Simulation summary

- F interstitial defect in a low-density amorphous InGaZnO₄ network (5.53 g cm⁻³), fluoride site at q = -1, bond lengths F–Ga 2.04 Å and F–In 2.31 Å, EF at the CBM, referenced to ½F₂: HISS (remark: a learned potential made the glass; not checked against measurements; one site in one model) formation energy in charge state -1 -3.64 eV